an N vacancy near the interface of Si3N4 on the polar faces of Al0.25Ga0.75N (1.2 Å into the amorphous Si3N4 from interface 1, the metal face, (0001), of Al0.25Ga0.75N against Si3N4, at a site bonded to 1 Ga + 2 Si) was studied in DFT-HSE06 (remark: one site in one model; this method missed its lab check), where its Hubbard U of the defect level, U_eff, with q = +2 as the middle charge state equals -0.63 eV, its Hubbard U of the defect level, U_eff, with q = +1 as the middle charge state equals 2.21 eV and its Hubbard U of the defect level, U_eff, with q = 0 as the middle charge state equals 0.22 eV.

Within transition-state theory on r2SCAN+rVV10 (no better than guessing on published processes), the initial uptake of bis(ethylbenzene)molybdenum after the inhibitor 3-hexyne (100 Pa; a full layer wherever it stays) on bare W(110) versus amorphous Si3N4 with 4.3 NH2 and 4.3 NH per nm² (precursor at 10 Pa) (remark: this method missed its lab check on sticking probabilities; first steps on ideal surfaces, not a film's selectivity; one patch of a glass that a learned potential made; the slab has a lower form; this approach missed its lab check on selectivity; uptake on Si3N4 is rough; uptake on W(110) is rough) is found to have a log10 of the uptake rate ratio of W(110) to Si3N4 at 150 °C of 0.6, a log10 of the uptake rate ratio of W(110) to Si3N4 at 250 °C of 0.5 and a log10 of the uptake rate ratio of W(110) to Si3N4 at 350 °C of 0.4.

Within DFT (LDA), vacancy-compensated Y-doped Pca2₁ HfO2, Y on 6.25% of cation sites and vacancies on 1.56% of O sites (σ = 0, Hf30Y2O63 SQS (one configuration), homogeneous P reversal through Pbcm, O anions traversing the metal planes) (remark: the same calculation in r2SCAN+rVV10 missed its lab check; real films switch at far lower fields) is found to have an Ec (intrinsic, max. path slope, forward) of 19.5 MV/cm and an ideal coercive field from the steepest point of the switching energy profile, backward of 18.8 MV/cm.

HBr-covered MgO(100) (11.4 HBr/nm², initially bare) (1.41 nm² surface cell) was studied in rev-vdW-DF2//r2SCAN+rVV10 (remark: a rebuilt layer, which a real surface needn't reach), where its vacuum level offset between the modified and unmodified surfaces (modified minus unmodified), referenced to the bulk-like region of the slab equals 2.33 eV.

cobalt disilicide (CoSi2) [Fm-3m] (C1 (fluorite) structure, pulled along [111] with a hydrostatic tensile preload held at 2 GPa, other stresses relaxed, stress and strain net of the preload) was studied in DFT-r2SCAN (remark: the structure may change to another form before the highest stress), where its true axial stress σt under 22.5% tensile strain equals 31.2 GPa.

CH3N(CH2)CH3 on the (0001) surface of cobalt was studied in rev-vdW-DF2 (remark: this method missed its lab check), where its formation energy relative to CH4(g), NH3(g) and H2(g) equals 2.03 eV.

Within rev-vdW-DF2, Ti(CH3)(NH3)Cl3(ads) on TiN(100) with N/Ti termination is found to have a longest Ti–Cl bond in the adsorbed species of 2.48 Å and an intra-adsorbate Ti–N bond length of 2.31 Å.

Within r2SCAN+rVV10 on r2SCAN geometries, cleavage on the (311) plane of Si [Fd-3m] (with a stepped cut in a cell of 7.69 × 13.33 Å at 73°) (remark: not checked against measurements) is found to have a relaxed work of separation W_sep for the lowest-energy structure found with r2SCAN (both surfaces combined) of 3.27 J/m^2.

YMgCu4 [F-43m] was studied in r2SCAN + SOC + Boltzmann transport (remark: the same calculation in r2SCAN missed its lab check), where its intrinsic (phonon-limited) resistivity ρ at 295 K equals 13.3 μΩ·cm, its intrinsic (phonon-limited) resistivity ρ at 373 K equals 17.3 μΩ·cm and its intrinsic (phonon-limited) resistivity ρ at 673 K equals 33.2 μΩ·cm.

an O vacancy near the interface of amorphous Al2O3 on amorphous In3GaZn2O8 (5.4 Å into the amorphous In3GaZn2O8 from interface 1, at a site bonded to 3 In + 1 Zn) was studied in DFT-HSE06 (remark: one site in one model; one charge is only metastable; the glass itself may hold the carrier; not converged with the cell's size; a charge may be bound only by the small cell; this method missed its lab check; includes rebonding), where its vertical trap level ET − EV(a-In3GaZn2O8) for charge 0 → +1 equals 1.00 eV, its Franck-Condon shift in the final state of the 0 → +1 charge transition equals 1.33 eV and its ΔQ (+1/0) equals 14.3 amu^½ Å.

Within DFT-r2SCAN, Co/Si-terminated B20 CoSi(100) with a flat, clean surface (termination whose top layer sits 1.32 Å above the next (Co/Si) layer, primitive surface unit cell) is found to have a first-to-second-layer spacing relaxation, Δd12 (contraction negative) of -10.6 %.

A substitutional lanthanum impurity at the hafnium site (LaHf) in monoclinic hafnia (charge +2, spin 3/2, about C1 symmetry, nucleus: O with 3 Hf at 2.09 to 2.24 Å and 1 O at 2.31 Å, 5.25 Å from the atom with the most spin) was studied in PBEsol on HSE06 geometries (remark: a lower, rearranged state exists), where its isotropic hyperfine interaction with the oxygen-17 nucleus equals -10.1 MHz, its b(¹⁷O) in A∥ = a + 2b equals -18.3 MHz, its ¹⁷O CQ equals -5.44 MHz and its local spin population from Voronoi analysis equals 0.363 electrons.

subsurface C migration toward the (100) surface of Rh (C areal density 1.7 nm⁻², from the energetically preferred site 2.15–4.3 Å below the surface to that in the top 2.15 Å) was studied in rev-vdW-DF2 + harmonic transition-state theory, where its lg(k/s⁻¹) at 200 °C equals -5.7, its lg(k/s⁻¹) at 300 °C equals -2.5 and its lg(k/s⁻¹) at 400 °C equals -0.2.

A germanium–sulfur defect pair (GeSi–SO) in quartz (silicon dioxide) [P3_221] (charge 0, atom: O with 1 Si at 1.62 Å and 1 Ge at 1.74 Å, 1.7 Å from the defect) was studied in PBEsol ΔSCF on r2SCAN geometries (remark: such values missed their lab check), where its change in oxygen 1s binding energy from its perfect-crystal value equals -0.27 eV.

NiAl (110) surface, bare before adsorption, with 17.3 × 10¹⁴ S atoms/cm² adsorbed (0.92 nm² surface cell) was studied in r2SCAN+rVV10 (remark: a rebuilt layer, which a real surface needn't reach; r2SCAN+rVV10's magnetism here may be an artefact), where its mean net atomic charge (Bader) of added S with 2 Al neighbours equals -1.50 e and its r(S-Al), average bond length for added S atoms bonded to 2 Al equals 2.189 Å.

fcc Ir Σ5 (210)[001] symmetric tilt grain boundary with Mn segregant (substitutional at Ir site, 1.21 solute atoms/nm²) was studied in LDA + Landauer transport (remark: the same calculation in r2SCAN missed its lab check on pure metals' clean boundaries; what a magnetic solute adds depends strongly on the functional; may not be converged), where its solute-induced increase in specific grain boundary resistance equals 0.037 fΩ m², its resistance–area product (RA) equals 0.480 fΩ m², its mean reflection coefficient for electrons equals 49.9 % and its area-normalised Landauer conductance, G/A equals 1.039 ×10¹⁵ S/m².

Within r2SCAN on r2SCAN+rVV10 geometries, intact adsorbed ZnEt2 on bare RuAl(110) (coverage 1.00 per nm²) (remark: at best metastable, as a reacted form is lower) is found to have a work function Φ of the adsorbate/substrate system of 4.11 eV.

Within r2SCAN+rVV10, the reaction NH2* + tBuCOOH → O2CtBu* + NH3 (tBuCOOH = pivalic acid) on amorphous Si3N4 film surface with NH2 and NH site densities of 4.3 and 4.3 nm⁻², respectively (1.16 nm² supercell) (remark: this method missed its lab check on barriers; its edge-sharing tetrahedra may be unusually reactive; one patch of a glass that a learned potential made; the slab has a lower form) is found to have an Ea from the adsorbed state of 0.80 eV and a transition-state energy relative to the separated reactants of -0.27 eV.

Within DFT-r2SCAN, Al at the (20-21)[1-210] symmetric tilt grain boundary in hcp Ru (substitutional at Ru site, 4.18 solute atoms/nm²) is found to have a shortest Al–Ru interatomic distance of 2.65 Å, a closest Al-Al approach of 2.70 Å, a net atomic charge of the Al solute from Bader analysis of 1.71 e and an expansion normal to the boundary relative to the clean boundary of 0.03 Å.

Within PBE0-D3(BJ)//ωB97X-D3(BJ), the gas-phase dissociative electron attachment e⁻ + GeH3(NEt2) → GeH3 + NEt2⁻ (remark: not checked against measurements) is found to have a thermodynamic energy threshold E_thr at 0 K of 2.22 eV.

Within r2SCAN on HSE06 geometries, N on C's site next to a vacancy of C in 3C-SiC [F-43m] (3C polytype, charge 0, spin 1/2, about Cs symmetry, nucleus: Si with 4 C at 1.88 to 1.89 Å, 3.06 Å from the atom with the most spin, mean of 2 alike) (remark: the isotropic part lacks core polarization) is found to have an isotropic hyperfine interaction with the ²⁹Si nucleus of -18.1 MHz and an axial component b of the ²⁹Si hyperfine tensor (A∥ = a + 2b) of -2.43 MHz.

Within rev-vdW-DF2, the HCl adsorbate on the Si termination of TiSi2(111) (C54 structure) with an existing chlorine adlayer of 10.3 atoms nm⁻² (surface cell area 1.36 nm²) (remark: this method missed its lab check on clean surfaces; the surface itself rearranges; the layer rearranges into a lower form than its reference; an adsorbed state may be short-lived; the layer has a lower arrangement that the search missed; may include a further rebuilding of the surface) is found to have a binding energy to the surface (negative if bound) of -0.21 eV and an adsorption energy relative to that on the clean surface (positive = destabilized) of 0.01 eV.

Ca-doped wurtzite Al0.67Sc0.33N with 18.8% cation substitution and compensating N vacancies on 6.25% of N sites (cell and ions relaxed to zero stress, single Al23Sc16Ca9N45 SQS cell) was studied in r2SCAN+rVV10, where its average volume per cation equals 24.81 Å^3, its lattice parameter ratio c/a equals 1.401 and its average internal parameter u equals 0.4542.

Zn0.67Mg0.33O (wurtzite), Be content 16.7% of cation sites (zero stress, one Zn24Mg16Be8O48 SQS supercell, coherent switching path through the planar layered-hexagonal structure) was studied in DFT (LDA) (remark: the same calculation in r2SCAN+rVV10 missed its lab check; real films switch at far lower fields), where its Ec (intrinsic, max. path slope, forward) equals 16.8 MV/cm and its ideal coercive field from the steepest point of the switching energy profile, backward equals 16.8 MV/cm.

rutile-type TiO2 with 1 La and 1 Sb substituted on the Ti sublattice per 8-formula-unit cell (lowest in energy of the arrangements tried, relaxed to σij = 0, C2 space group, indexed on the ideal rutile cell with a ≤ b) was studied in DFT-PBEsol (remark: not checked against measurements; the rutile cell is partly reconstructed; functionals give different forms of the rutile cell; undoped rutile TiO2 comes out much too soft; includes local shifts around the defects), where its average Ti polar off-centering along a equals 0.005 Å, its average Ti polar off-centering along b equals 0.005 Å and its mean Ti polar displacement ⟨uc⟩ equals 0.000 Å.

the reaction SiF3N(CH3)2* → N(CH3)2* + SiF3* on Si-terminated NiSi2(111) was studied in RPBE//rev-vdW-DF2 (remark: the reactant is unbound in this method, so this means little), where its barrier height from the adsorbed reactant to the transition state equals 1.14 eV.

A freestanding 1.24 nm thick membrane with (111) surface orientation, made of copper (Cu) [Fm-3m] (6-atomic-layer slab, ordered H adsorption on the top side at a coverage of 9 × 10¹⁴ atoms/cm², conduction along [1-21] at 300 K) was studied in PBEsol on rescaled r2SCAN geometries (remark: not checked against measurements), where its ballistic conductance per unit width G/W equals 14.5 G₀/nm, its area-specific ballistic conductance G_bal/A equals 0.907 ×10¹⁵ S/m², its ratio of ballistic conductance per cross-sectional area to that of the bulk equals 0.798, its ratio of electrical conductivity to that of the bulk for a common constant relaxation time equals 0.570 and its ballistic conductance relative to the clean film along the same crystal direction equals 0.798.

Within r2SCAN+rVV10, AlN (wurtzite), B content 4.17% of cation sites ((0001) layer biaxially strained by 0%, one Al46B2N48 quasirandom cell, no configurational averaging) (remark: not checked against measurements) is found to have a √(C33^D/ρ) of 11.27 km s⁻¹.

Within r2SCAN+rVV10, the 8-formula-unit anatase TiO2 supercell with 2 Hf substituted for Ti (single SQS, zero stress, space group C2/m) (remark: not checked against measurements; functionals give different space groups) is found to have a Hf effective coordination number of 6, a Δr_max(Hf) from the ideal site of 0.06 Å and a Δr_max(O) from the ideal site of 0.14 Å.

gaseous ReCl2⁺ (quintet, cation of: rhenium dichloride) was studied in ωB97X-D3(BJ), where its Hirshfeld charge of the rhenium atom equals 0.83 e, its charge on each chlorine atom by Hirshfeld partitioning equals 0.08 e, its Hirshfeld spin population on the Re atom equals 3.55 and its Hirshfeld spin population on each Cl atom equals 0.23.

Within DFT-r2SCAN, an O atom (neighbours Ga at 1.83 Å (which has 3 O), Ga at 1.87 Å (4 O), Zn at 1.99 Å (4 O); 2.79 Å from the defect) at an O vacancy (charge +1; the missing O was bonded to 3 Ga; nearest metals Ga at 1.7 Å, Ga at 1.7 Å, Zn at 3.1 Å, Ga at 3.3 Å and Zn at 3.3 Å) in amorphous In-Ga-Zn oxide (In:Ga:Zn = 1:3:2) (remark: a learned potential made the glass; this form is never the stable one in HSE06) is found to have a s-channel spin population in the atom's projector augmented-wave sphere of 0.004 electrons and an α minus β p-electron population in the atom's PAW sphere of 0.050 electrons.

Within B2GP-PLYP-D3(BJ)//ωB97X-D3(BJ), the appearance of H⁺ from gaseous GeHFCl under electron impact (co-products: GeFCl + 2 e⁻) (remark: not checked against measurements) is found to have a thermodynamic energy threshold E_thr at 0 K of 14.69 eV.